Calculated properties

ZnGa<sub>2</sub> (P4/mmm, no. 123) by GGA-PBEsol → atomic volume 17.0 A^3/atom